{"formula": "IGZO", "sg": "P2/m, monoclinic", "case": "gallium-site technetium, Ga and Zn ordered in rows, charge +2, spin 1, about Cs symmetry, nucleus: Tc with 5 O at 1.78 to 2.10 Å, part of the defect and with the most spin", "xc": "HSE06 hybrid DFT", "remark": "transition-metal guests' couplings missed their lab check; the orbital term is left out, and may be large", "isotropic ⁹⁹Tc hyperfine coupling a [MHz]": -324, "axial ⁹⁹Tc hyperfine coupling b (A∥ = a + 2b) [MHz]": 65.6}